crystal, theory, remark, energy of reaction with all species adsorbed separately [eV]
surface reaction MoO(NH₃)(ads) → MoO(NH₂)(ads) + H(ads) on the Mo/N-terminated (001) plane of β-Mo₂N, optB88-vdW//rev-vdW-DF2, this method puts whole depositions too far uphill, -1.16